Computed values

CrSb3Se4S4 (space group C2/m) / HSE / largest spin moment on one atom: 2.937 μB
CsRbLi2Br4 (space group Imm2) / PBEsol+D3 / transverse speed of sound in a polycrystal: 1.338 km/s / elastic Debye temperature: 141.1 K